Q: What does HSE give for SnSrBa [Pnma]?
A: The calculated minimum direct band gap is 0.43 eV and the calculated band gap including spin-orbit coupling is 0.42 eV.

Q: What does r²SCAN give for ZrHfC [Imma]?
A: The modulus of rigidity (G) is 77 GPa and the E-modulus is 196 GPa.

Task: estimate the HSE result for ScBa3Sb3 [Cmce].
Answer: calculated minimum direct band gap 1.34 eV and calculated band gap including spin-orbit coupling 1.26 eV

Q: What does an optimally tuned hybrid (PBE-based) give for NbNa2SbO6 [P21/c]?
A: The optimally tuned α_SR is 25.2 % and the position variance ⟨r²⟩ − ⟨r⟩² of the tuning Wannier function is 1.00 Å².

Q: What does r2SCAN+U give for FeNd2NaO6 [Cm]?
A: The density is 5.06 g cm⁻³ and the energy above the convex hull of competing phases is 269 meV per atom.

Task: estimate the r²SCAN result for VTiC [I-42d].
Answer: modulus of rigidity (G) 113 GPa and E-modulus 288 GPa

Task: estimate the r²SCAN result for a (10-13)-oriented SnHfRh2 surface [P63/mmc].
Answer: WF 4.31 eV

Q: What does r²SCAN give for Ti2ScO [P4/nmm]?
A: The average volume per atom is 14.4 Å³ per atom.

Q: What does r2SCAN+rVV10 give for LaC6 [P63/mmc]?
A: The bulk modulus B is 192 GPa.

Q: What does HSE06, as a correction to r2SCAN+rVV10 give for a (10-10)-oriented TiSiP4O14 surface [P-3] (remark: about 2.6 eV less on a face of like energy)?
A: The ionization energy I from DFT-HSE06 is 12.29 eV and the electron affinity (EA) from the HSE06 hybrid functional is 7.22 eV.

Task: estimate the r²SCAN result for Be3GePN5 [C2].
Answer: bulk modulus B 222 GPa

Task: estimate the r²SCAN result for Ga2Sc2ZnO7 [P63mc].
Answer: net magnetization 0.00 μ_B/atom

Task: estimate the a fit to the RPA's screening (on r2SCAN's bands) result for K2S2O7 [C2/c].
Answer: inverse screening length μ 1.43 Å⁻¹

Q: What does r²SCAN give for a (01-15)-oriented Ir5Ge3 surface [R-3m]?
A: The WF is 4.90 eV.

Task: estimate the r²SCAN result for Zn2Ru3 [P-3m1].
Answer: enthalpy of formation -0.01 eV atom⁻¹

Q: What does r²SCAN give for SnZnRu [Cmcm]?
A: The net magnetization is 0.00 μ_B/atom.